DFT results

OH-terminated amorphous InGaZnO4 (6.9 OH nm⁻²), band of the skeletal bend at N bonded to two C and Si (mixed with the skeletal bend at Si bonded to two C, N and O; one mode per cell) at the reacting site before the step O-H* + O-SiMe2(NMe2)* → (O)2SiMe2* + HNMe2 (earlier: SiMe2(NMe2)2 binds at O-H and loses NMe2 as HNMe2), 1.2 nm² cell
functional: DFT (PBEsol)
remark: not checked against measurements; one small patch, and a learned potential made the glass; rough, from few k-points
infrared band strength per cell, summed over the two in-plane axes: 34 km/mol